## YVCu2Te4 (P2/m)
r2SCAN+D3(BJ)-ATM results
electronic DOS in a window of about ±0.2 eV centered on the Fermi energy: 0.503 states/eV per atom
spin polarization ratio near the Fermi energy: 69.03 %
maximum site-projected spin moment: 2.500 Bohr magnetons

## CrAuSe$_{4}$ (P2/m)
mBEEF results
maximum site-projected spin moment: 3.130 Bohr magnetons